DFT results

Q: What does HSE06 on r2SCAN+rVV10 geometries give for Mg/Mo co-doped zinc-blende AlN (6.25% Mg and 2.08% Mo, as fractions of cation sites) (stress-free, one quasi-random Al44Mg3MoN48 cell) (remark: not checked against measurements)?
A: The energy relative to the wurtzite phase is 43.6 meV per formula unit.

Q: What does PBEsol give for (Be, Ge) co-doped layered hexagonal GaN with 12.5% Be and 12.5% Ge on the cation sites, layers held flat (stress-free, one quasi-random Ga36Be6Ge6N48 cell) (remark: not checked against measurements)?
A: The energy relative to the wurtzite phase is 435.2 meV per formula unit.